Simulation summary

Compound, Space group, System, Theory, Remark, Result
Ti2AlN, P6_3/mmc, Au diffusing interstitially, RPBE on r2SCAN geometries, not checked against measurements, "in-plane migration barrier, (001) plane 0.13 eV; formation energy of the highest transition state for Au migration, referenced to bulk Au 1.61 eV"
diffusion of the interstitial C in bulk C54 TiSi2, -, -, DFT (PBEsol), the same calculation in r2SCAN missed its lab check, migration barrier Em 0.94 eV
Ta2C, P-3m1, In diffusing interstitially, PBEsol on r2SCAN geometries, not checked against measurements, "in-plane migration barrier, (001) plane 3.33 eV; Em (3D), upper bound 4.17 eV; formation energy of the highest transition state for In migration, referenced to bulk In 11.65 eV; energy of the true interstitial relative to the lowest-energy configuration, in which it occupies a host site 0.80 eV; migration barrier for purely interstitial diffusion, without occupying a host lattice site 3.05 eV"
Mo3Si, Pm-3n, "vacancy-mediated Li diffusion, on Mo's site, paired with a vacancy of Mo", optB86b-vdW on r2SCAN geometries, not checked against measurements; activation energies built on it missed their lab check, "migration barrier in all three dimensions 2.27 eV; highest saddle-point energy for solute jumps, relative to the most stable solute–vacancy pair 1.16 eV"
VN, P-6m2, "vacancy-mediated Bi diffusion, on N's site, paired with a vacancy of N", PBEsol on r2SCAN geometries, not checked against measurements; a structure wasn't relaxed in its final electronic state; an upper bound; activation energies built on it missed their lab check, "migration barrier in all three dimensions 4.31 eV; highest saddle-point energy for solute jumps, relative to the most stable solute–vacancy pair 1.71 eV"
IrSi, Pnma, "Sb diffusing interstitially, axes b < a < c", RPBE on r2SCAN geometries, not checked against measurements, "migration barrier Em (∥ [010]) 2.54 eV; migration barrier in all three dimensions 2.77 eV; formation energy of the highest transition state for Sb migration, referenced to bulk Sb 5.37 eV"
PtAl2, Fm-3m, "vacancy-mediated Cu diffusion, on Al's site, paired with a vacancy of Al", PBEsol on r2SCAN geometries, not checked against measurements; activation energies built on it missed their lab check, "migration barrier in all three dimensions 0.87 eV; highest saddle-point energy for solute jumps, relative to the most stable solute–vacancy pair 0.68 eV"
α-quartz GeO2, -, "vanadium diffusing interstitially, path: the lowest for long-range travel along one line, charge +2", DD-r2SCAN, not checked against measurements, diffusion barrier 0.38 eV
diffusion of the pair of substitutional Mo and a vacancy on Al sites in bulk CsCl-type IrAl, -, -, RPBE, not checked against measurements; not relaxed in its magnetic state, migration barrier Em 3.37 eV
ScAl, Pm-3m, "vacancy-mediated Na diffusion, on Al's site, paired with a vacancy of Al", optB86b-vdW on r2SCAN geometries, "not checked against measurements; the whole cell distorts, so it may depend on the cell's size; an upper bound; activation energies built on it missed their lab check", "migration barrier in all three dimensions 2.62 eV; highest saddle-point energy for solute jumps, relative to the most stable solute–vacancy pair 1.18 eV"
Hf, P63/mmc, Ir migration by the interstitial mechanism, RPBE on r2SCAN geometries, not checked against measurements; a lower path may be missing; activation energies built on it missed their lab check, migration barrier in all three dimensions 0.24 eV
RuAl, Pm-3m, "vacancy-mediated Be diffusion, on Al's site, paired with a vacancy of Al", PBEsol on r2SCAN geometries, not checked against measurements; an upper bound; activation energies built on it missed their lab check, "migration barrier in all three dimensions 3.11 eV; highest saddle-point energy for solute jumps, relative to the most stable solute–vacancy pair 2.61 eV"
Mo2C, Pbcn, "Nb diffusing interstitially, axes a < c < b", RPBE on r2SCAN geometries, not checked against measurements, "migration barrier Em (∥ [20-1]) 1.43 eV; migration barrier in all three dimensions 1.48 eV; formation energy of the highest transition state for Nb migration, referenced to bulk Nb 6.45 eV; energy of the true interstitial relative to the lowest-energy configuration, in which it occupies a host site 0.62 eV; migration barrier for purely interstitial diffusion, without occupying a host lattice site 0.86 eV"
NbN, P-6m2, "vacancy-mediated Cd diffusion, on Nb's site, paired with a vacancy of Nb", optB86b-vdW on r2SCAN geometries, not checked against measurements; activation energies built on it missed their lab check, "in-plane migration barrier, (001) plane 3.06 eV; Em (3D), upper bound 3.57 eV; highest saddle-point energy for solute jumps, relative to the most stable solute–vacancy pair 1.34 eV"
Nb2N, P-31m, "vacancy-mediated Rh diffusion, on Nb's site, paired with a vacancy of Nb", optB86b-vdW on r2SCAN geometries, not checked against measurements; activation energies built on it missed their lab check, "in-plane migration barrier, (001) plane 2.94 eV; Em (3D), upper bound 3.14 eV; highest saddle-point energy for solute jumps, relative to the most stable solute–vacancy pair 1.94 eV"
NiSi2, Fm-3m, "vacancy-mediated Ag diffusion, on Si's site, paired with a vacancy of Si", PBEsol on r2SCAN geometries, not checked against measurements; an upper bound; activation energies built on it missed their lab check, "migration barrier in all three dimensions 1.21 eV; highest saddle-point energy for solute jumps, relative to the most stable solute–vacancy pair 1.12 eV"